The (0001) face of Sn3Se4 (R-3m, rhombohedral) was studied in r2SCAN+rVV10, where its surface formation energy equals 0.17 J/m^2.
The (10-1) surface of HgCd3Nb4O14 (C2) was studied in DFT (r2SCAN), where its surface formation energy equals 0.95 J/m^2.
The (10-1) face of Sr9Ge2S8 (P2, monoclinic) was studied in DFT (r2SCAN), where its surface formation energy equals 0.45 J/m^2.
The (001) surface of BaAg2SiO4 (I222) was studied in DFT (r2SCAN), where its surface formation energy equals 0.63 J/m^2.